Calculated properties

Fr2AsCl5 (space group I4mm), under biaxial strain of +1.5% in the (001) plane, other dimensions fixed
functional: LDA+SOC
calculated smallest direct gap: 3.301 eV

Au2RbK2CsP2 (space group Pm), (001) in-plane biaxial strain of +1%
functional: DD-RSH-CAM
calculated smallest direct gap: 1.951 eV

SnCa2O4 (space group I4/mmm)
functional: r2SCAN
calculated smallest direct gap: 4.101 eV
experiment: SnCa2O4 (Pbam): band gap 5.05 eV

galena (PbS), shear strain of +4.5% between the [110] and [001] directions
functional: r²SCAN+rVV10
calculated smallest direct gap: 0.536 eV
experiment: unstrained PbS (rocksalt, Fm-3m): smallest direct gap 0.41 eV (300 K)

cubic BaF2 (space group Fm-3m), under biaxial strain of +1.6% in the (110) plane, other dimensions fixed
functional: evGW@r²SCAN
calculated smallest direct gap: 10.98 eV
experiment: unstrained BaF2 (fluorite, Fm-3m): smallest direct gap 11.0 eV (single crystal, Γ15-Γ1 interband transition, above exciton peak, reflection spectra)

Zn2HgCdTe4 (space group P-4m2)
functional: PBEsol+D3
calculated smallest direct gap: 0.792 eV

Al3PAs2 (space group P6_3mc), -1% [1-100] uniaxial strain
functional: AK13
calculated smallest direct gap: 2.962 eV

Ca4NPTe (space group Cmcm), on the lattice of Ca4NAsTe
functional: HISS
calculated smallest direct gap: 2.277 eV

ordered GaSe0.5S0.5 (space group R3m), -0.5% [1-100] uniaxial strain
functional: r²SCAN+D3(BJ)
calculated smallest direct gap: 1.692 eV

VLaO4 (space group I4_1/a), under 1.5 GPa pressure
functional: DD-RSH-CAM
calculated smallest direct gap: 6.281 eV

stannite HgCu2GeS4 (space group I-42m)
functional: PBE0
calculated smallest direct gap: 1.861 eV
experiment: HgCu2GeS4 (high-temperature orthorhombic, Pmn21): band gap 1.6 eV

AgScSSe (space group R3m)
functional: r²SCANh
calculated smallest direct gap: 2.741 eV